Crystal & Space group & Case & Functional & Remark & Result \\
\hline
bare (01$\bar{1}$2) facet of Cr$_{2}$O$_{3}$ & - & reaction Cr(acac)* + Hacac(g) → Cr(acac)2* + H* (on O) at a top Cr atom (originally bonded to 5 O), 1.32 nm² cell & r2SCAN+rVV10 & not checked against measurements; a state may be metastable; crowded by its periodic images & reaction energy ΔE for taking up the ligand -1.71 eV \\
self-trapped holes (a peroxide at charge +2) in amorphous InGaZnO4 (cooled at 3 K/ps) & - & mean over sites at the top of the valence band & DD-PBE0 & a learned potential made the glass; not checked against measurements, and a related check on crystals missed & transition level (2+/0) below E$_{c}$ 2.05 eV; transition level (2+/0) above E$_{v}$ 1.49 eV \\
the reaction cyclo[CCH2CH2CH(O)CHCH2CH2CH]* + O* → cyclo[CCH(O)CH2CH2CCHCH2CH2]* + OH* on Rh(211) & - & - & optB88-vdW//rev-vdW-DF2 & not checked against measurements & reaction energy with each species adsorbed separately -0.32 eV \\
amorphous TiO$_{2}$ film surface with an areal OH density of 4.1/nm² & - & MoCl5 adsorbed on a full inhibitor layer of ethanol (bound by EtOH + OH* → C2H5O* + H2O; 4.1 per nm²), 1.46 nm² cell & r2SCAN+rVV10 & one patch of a glass that a learned potential made & d$_{min}$(Cl_molecule–Ti_surface) 2.58 Å \\
tetragonal (P42/nmc) ZrO2 with Gd on 6.25% of the cation sites and compensating vacancies on 1.56% of the O sites & - & clamped to the polar phase's (001) plane at -3% biaxial strain, in its own lowest orientation, one quasi-random Zr30Gd2O63 cell & r2SCAN & not checked against measurements & shortest edge length of the pseudo-cubic unit cell 4.946 Å; intermediate pseudocubic lattice constant 5.133 Å; long-axis lattice parameter of the pseudocubic cell 5.262 Å \\
gaseous ZrMe & - & name: methylzirconium & ωB97X-D3(BJ) & a ground state's spin is unsure & distance between the zirconium and carbon atoms 2.161 Å \\
CuAl$_{2}$ (copper dialuminide) & I4/mcm, no. 140 & Ni replacing Al & RPBE & not checked against measurements & formation energy relative to the most stable Ni site in the extreme Cu-rich limit, where a native defect has zero formation energy 0.65 eV; formation energy relative to the most stable Ni site in the extreme Al-rich limit, where a native defect has zero formation energy 1.78 eV; relative formation energy of Ni (most stable site = 0) at chemical potentials midway between the two limits 1.22 eV \\
gas-phase reaction Fe(MeCp)2 → Fe(MeCp) + MeCp & - & - & ωB97M-V//PBE0-D3(BJ) & not checked against measurements; unsure, as CCSD(T) disagrees; a ground state's spin is unsure & reaction enthalpy for bond cleavage at 298 K 420.6 kJ/mol; Gibbs free energy change of the reaction at 298 K and 1 bar 347 kJ/mol; Gibbs free energy change of the reaction at 500 K and 1 bar 296 kJ/mol; Gibbs free energy change of the reaction at 700 K and 1 bar 246 kJ/mol \\
diamond cubic silicon & - & C–Sb complex ($\mathrm{C_{Si}}$–$\mathrm{Sb_{Si}}$), charge 0, spin 1/2, about C3v symmetry, nucleus: Sb with 3 Si at 2.57 to 2.58 Å and 1 C at 2.58 Å, part of the defect, 2.58 Å from the atom with the most spin & PBEsol on HSE06 geometries & the isotropic part lacks core polarization; in a test radical the isotropic part was over 25% off the all-electron value & A$_{iso}$(¹²¹Sb) 2255 MHz; anisotropic ¹²¹Sb hyperfine constant b (A∥ = a + 2b) 40.3 MHz \\
non-crystalline Ga$_{2}$O$_{3}$ & - & Ga atom (neighbours O at 1.86, 1.88 and 1.88 Å; nearest metal Ga at 3.08 Å; 1.76 Å from the defect) with the most spin in its sphere at an O vacancy (charge +1; the missing O was bonded to 4 Ga; nearest metals Ga at 1.8 Å, Ga at 2.2 Å, Ga at 2.2 Å, Ga at 2.3 Å and Ga at 3.4 Å) & HSE06 on r2SCAN geometries & not checked against measurements; a learned potential made the glass; this method's Ga and In couplings were 30 to 70% too small in two measured radicals; the isotropic part lacks core polarization; this form is never the stable one in HSE06 & Fermi contact term of the ⁶⁹Ga nucleus 3014 MHz; ⁶⁹Ga principal hyperfine coupling (smallest in magnitude) 2932 MHz; ⁶⁹Ga hyperfine principal value (intermediate in magnitude) 2933 MHz; principal ⁶⁹Ga hyperfine coupling constant of largest magnitude 3177 MHz \\
single CuInP$_{2}$S$_{6}$-type layer of CuInP$_{2}$S$_{6}$ & - & at +2% biaxial strain, relaxed from a polar start, dipole pointing up & PBEsol & not checked against measurements & E$_{VBM}$ − E$_{vac}$ (top side) -5.908 eV; energy of the conduction band bottom with the top-side vacuum level set to zero -4.367 eV \\
AbC BcA-stacked parallel PtS$_{2}$ bilayer & - & sites lettered from the bottom, anions in capitals & r2SCAN+rVV10 & - & d$_{int}$ (distance between the layers' facing atomic planes) 3.066 Å; frequency of the shearing vibration between rigid layers 14.8 1/cm; rigid-layer LBM frequency 29.8 1/cm \\
2H-tungsten disulfide & P6$_{3}$/mmc, no. 194 & Ru replacing W, in the growth that favours it most, with chemical potentials relative to the elements of 0 eV for Ru and -0.53 eV for W & r2SCAN+rVV10 with HSE06 band edges & a lower state may be missing; not checked against measurements & formation energy at the VBM for charge state -1 3.74 eV; formation energy at the VBM for charge state -2 5.44 eV \\
Ru (0001), bare & - & reaction Hf(NMe2)4 → C8H23HfN4* + H* (by C-H scission; Hf(NMe2)4 = tetrakis(dimethylamido)hafnium) at a full inhibitor layer of bis(dimethylamino)dimethylsilane (bound by SiMe2(NMe2)2 → SiC6H17N2* + ½ H2; 1.9 per nm²), 1.57 nm² cell, gas at 10 Pa & transition-state theory on r2SCAN+rVV10 & not checked against measurements; assumes that the H is carried off; the inhibitors move aside, over an unknown barrier; with estimated vibrations & lg(r$_{net}$ / s⁻¹) per site, competing pathways excluded, T = 150 °C -10.3; lg(r$_{net}$ / s⁻¹) per site, competing pathways excluded, T = 250 °C -9.6; lg(r$_{net}$ / s⁻¹) per site, competing pathways excluded, T = 350 °C -9.1 \\
CuPtAsS2 & Cmc21 & r2SCAN structure, axes a < c < b & r2SCAN with spin–orbit coupling + Boltzmann transport with a constant mean free path & the same calculation in r2SCAN missed its lab check; its Fermi surface is small, so slight doping could change this greatly; it has a gap, or nearly one, in some functional, so may be no metal & 295 K ordinary Hall coeff. (low field, B along a, − for electrons, + for holes) -464 ×10⁻¹⁰ m³/C; ordinary R$_{H}$ at 295 K (H ∥ b, low-field limit, negative if electron-like) -166 ×10⁻¹⁰ m³/C; low-field ordinary Hall coeff. (295 K, B ∥ c, n-type negative) -94.5 ×10⁻¹⁰ m³/C; ordinary ⟨R$_{H}$⟩ (295 K, B → 0, orientation average) -242 ×10⁻¹⁰ m³/C \\
Y single atom on defective free-standing 1H-WS$_{2}$ monolayer with a seven-atom vacancy (1 W + its 6 S neighbours) & - & - & HSE06+rVV10 on r2SCAN+rVV10 geometries & the same calculation in r2SCAN+rVV10 missed its lab check; the empty opening is metastable & maximum binding energy over all sites, relative to the free atom (positive = bound) 8.47 eV; saddle-point energy for passing through, measured from the free-atom limit -7.82 eV; energy at the most stable site relative to an adatom on the pristine sheet -6.63 eV; energy at the top of the pass-through path measured from the adatom state on the pristine monolayer -5.97 eV \\
aqueous equilibrium [AsCl2(OH)] + Cl⁻ + H⁺ ⇌ [AsCl3(H2O)] & - & - & PBE0-D3(BJ)/SMD//B3LYP-D4 with 12 explicit outer waters & not checked against measurements, and ωB97M-V/SMD's mean absolute error on binding constants is 1.8 log units & common logarithm of the reaction equilibrium constant at 25 °C -8.6 \\
conversion of surface-bound N(CH$_{3}$)$_{2}$ and N$_{2}$H$_{4}$ into surface-bound HN(CH$_{3}$)$_{2}$ and NH$_{2}$NH on Mo(321) & - & - & harmonic transition-state theory on rev-vdW-DF2 & this method missed its lab check on barriers; a much lower path may exist & log10 of the site-normalized forward rate constant in s⁻¹ at unit coverages, 200 °C 1.6; log10 of the site-normalized forward rate constant in s⁻¹ at unit coverages, 300 °C 3.4; log10 of the site-normalized forward rate constant in s⁻¹ at unit coverages, 400 °C 4.8; log10 of the reverse rate coefficient in s⁻¹ per surface site at 300 °C, for unit coverages of the reacting species 4.3 \\
gas-phase ion-pair formation e⁻ + SnMe2(NH2)2 → SnMe(NH2)2⁺ + CH3⁻ + e⁻ & - & - & PBE0-D3(BJ)//ωB97X-D3(BJ) & not checked against measurements & thermodynamic threshold energy at 0 K 9.10 eV \\
amorphous Al$_{2}$O$_{3}$ with an unpassivated surface & - & reaction Al* + 3 HCl(g) + 2 pyridine(g) → Al vacancy holding 3 H + AlCl3(py)2(g) (py = pyridine) at a top Al atom (originally bonded to 3 O), 1.11 nm² cell & RPBE//r2SCAN+rVV10 & not checked against measurements; one patch of a glass that a learned potential made & energy change of the overall reaction per etched atom -3.32 eV \\
CH$_{2}$CCH* dissociation to CH$_{2}$C* + CH* over the Ru/Si-terminated CsCl-type RuSi(110) slab & - & - & harmonic transition-state theory on rev-vdW-DF2 & this method missed its lab check on barriers & log10 of the forward rate constant in s⁻¹ at 200 °C 4.2; log10 of the forward rate constant in s⁻¹ at 300 °C 5.8; log10 of the forward rate constant in s⁻¹ at 400 °C 6.9; log10 of the reverse rate coefficient in s⁻¹ per surface site at 300 °C, for unit coverages of the reacting species 5.3 \\
C54 TiSi2(001) under a thin melt-quenched SiO2 layer deposited with about 4 extra O atoms per nm² & - & layer of 42 atoms per nm², mean of 2 samples, 157 Å² surface cell, with a the shortest axis and c the longest & PBEsol + Boltzmann transport & the same calculation in r2SCAN missed its lab check on pure metals; a learned potential made the layer; the bare face reconstructs in this cell & degree of diffuse electron scattering, 1 - p (0 when purely specular) 0.822; resistivity size-effect coefficient per surface, Δρ × t, thick-film limit, average over current directions 13.55 μΩ cm nm; Δρ·d per surface, thick-film limit, I ∥ [100] 15.43 μΩ cm nm; Δρ·d per surface, thick-film limit, I ∥ [010] 11.67 μΩ cm nm \\
the gas-phase ligand exchange TiI4 + AlH(CH3)2 → TiHI3 + Al(CH3)2I & - & - & collision-limit rate theory on ωB97M-V//ωB97X-D3(BJ) & not checked against measurements; no saddle was found, and the real rate may be far lower & log10 of an upper bound on the high-pressure-limit rate coefficient in cm³ molecule⁻¹ s⁻¹ at 100 °C -9.5; log10 of an upper bound on the high-pressure-limit rate coefficient in cm³ molecule⁻¹ s⁻¹ at 200 °C -9.5; log10 of an upper bound on the high-pressure-limit rate coefficient in cm³ molecule⁻¹ s⁻¹ at 300 °C -9.4; log10 of an upper bound on the high-pressure-limit rate coefficient in cm³ molecule⁻¹ s⁻¹ at 400 °C -9.4 \\
gas-phase dissociative ionization e⁻ + SiMe2(CF3) → SiMe(CF3) + CH3⁺ + 2 e⁻ & - & - & r2SCAN-D4//ωB97X-D3(BJ) & not checked against measurements & thermodynamic threshold energy at 0 K 12.99 eV \\
gas-phase protolysis Ir(MeCp)(cod) + CH3OH → Ir(CH3O)(cod) + MeCpH & - & MeCpH: 1-methylcyclopentadiene, cod: 1,5-cyclooctadiene & r2SCAN-D4//ωB97X-D3(BJ) & the same calculation in ωB97M-V missed its lab check on transition metals' reaction enthalpies & ΔH$_{rxn}$ at 298 K 166.1 kJ/mol \\
bare, unpassivated ($\bar{1}$11) surface of the monoclinic polymorph of ZrO$_{2}$ & - & O atom (in C5HF6O2; bonded to C, and to Zr of the surface; one of 2 alike) of reacted hexafluoroacetylacetone (enol) (split into C5HF6O2 (on Zr) and H (on O)), coverage 0.75 per nm² & PBEsol ΔSCF on r2SCAN+rVV10 geometries & its lab check passed, but had no case like this; other products may be lower & O 1s BE (vs. E$_{vac}$ of the adsorbate-free surface, one-point calibration to experiment) 537.45 eV; O 1s binding energy shift relative to the substrate peak 2.11 eV \\
a-SiO$_{2}$ (4.1 Si-CH$_{3}$/nm²) & - & etch step (*O)2Si(CH3)2 + HF(g) + HF(g) → (*O)2SiF(CH3) + CH4(g) + HF(g) (HF replacing CH3, with a second HF as the proton's relay), at the Si that starts bonded to O at 1.64, O at 1.65, C at 1.84 and C at 1.85 Å, whose 1.85 Å bond breaks, 1.45 nm² cell & RPBE//r2SCAN+rVV10 & not checked against measurements; a better way to the gas may need less; may include the release of crowding strain; one patch of a glass that a learned potential made; one site of one small amorphous model & energy to remove the two co-adsorbed product molecules to the gas phase -0.19 eV \\
bixbyite indium oxide & - & interstitial O, charge +1, C1 symmetry, local vibrational mode: the only one, mainly a stretch of O-O & PBEsol at r2SCAN's lattice & its lab check passed, but had no case like this & wave number within the harmonic approximation 1000 1/cm \\
hydroxylated monoclinic HfO2(-111), with 2.3 terminal OH and 2.3 bridging OH per nm² & - & surface Hf atom (bonded to 6 O, and to Cl of the adsorbate; 1.8 Å below the adsorbate-free surface's top heavy atom) beside the adsorbed product of the step O-HfCl3* + H2O → O-HfCl2(OH)* + HCl (earlier: HfCl4 binds at O-H and loses Cl as HCl), coverage 0.76 per nm² & HSE06 ΔSCF on r2SCAN+rVV10 geometries & its lab check passed, but had no case like this; the product may have lower forms; less sure for a transition metal in a compound & Hf 4f7/2 binding energy shift relative to the substrate peak 0.21 eV \\
zinc-blende aluminum arsenide & F$\bar{4}$3m, no. 216 & Mo interstitial defect & DD-RSH-CAM & - & nearest-neighbour distance d$_{NN}$ of Mo (neighbour: Al), charge +3 2.69 Å; nearest-neighbour distance d$_{NN}$ of Mo (neighbour: Al), charge +2 2.56 Å; nearest-neighbour distance d$_{NN}$ of Mo (neighbour: Al), charge +1 2.54 Å; nearest-neighbour distance d$_{NN}$ of Mo (neighbour: Al), charge 0 2.52 Å \\
dissociative electron capture by gaseous TiHCl$_{3}$ to give TiHCl$_{2}$ + Cl⁻ & - & - & ωB97M-V//ωB97X-D3(BJ) & not checked against measurements; unsure, as CCSD(T) disagrees & thermodynamic threshold energy at 0 K 0.41 eV \\
WCl$_{2}$ on W(110) & - & - & rev-vdW-DF2 & this method missed its lab check & E$_{form}$ (ref. W(s), HCl(g), H$_{2}$(g)) -2.72 eV \\